Q: What does GGA-PBEsol give for TlKSeS (Ima2)?
A: The volume is 27.0 A^3/atom.

Task: estimate the r2SCAN+SOC result for Sc₂GeS (R-3m).
Answer: volume 19.5 A^3/atom

Q: What does PET-OMAD-S (machine-learned potential) give for Al₂GaP₂As (I-4m2)?
A: The volume is 21.1 A^3/atom.

Task: estimate the GGA-PBEsol result for HgPb₆Te₇ (I4/mmm).
Answer: volume 32.6 A^3/atom